DFT results

Task: estimate the r2SCAN meta-GGA result for Au2RhSc (I-4m2).
Answer: electrons per atom (filled shells, Sc 3d) 1.8, band centre from the Fermi level (filled shells, Sc 3d) -2.63 eV, electrons per atom (filled shells, Rh 4d) 8.5, band centre from the Fermi level (filled shells, Rh 4d) -1.70 eV, electrons per atom (filled shells, Au 5d) 9.6 and band centre from the Fermi level (filled shells, Au 5d) -4.83 eV

Q: What does r2SCAN meta-GGA give for RuMnTa2 (Fm-3m)?
A: The electrons per atom (filled shells, Ta 5d) is 3.9, the band centre from the Fermi level (filled shells, Ta 5d) is -3.60 eV, the electrons per atom (filled shells, Mn 3d) is 6.0, the band centre from the Fermi level (filled shells, Mn 3d) is -2.36 eV, the electrons per atom (filled shells, Ru 4d) is 7.3 and the band centre from the Fermi level (filled shells, Ru 4d) is -4.11 eV.

Q: What does r2SCAN meta-GGA give for Cu2IrNi (P4mm)?
A: The interband ε2 (3 eV) is 12 and the interband ε2 (5 eV) is 5.6.

Q: What does r²SCAN + SOC give for YCsGeS3 (P2_1/m)?
A: The valence spin splitting is 0.00 meV, the valence spin splitting coefficient α is 0.00 eV Å, the conduction spin splitting is 0.00 meV and the conduction spin splitting coefficient α is 0.00 eV Å.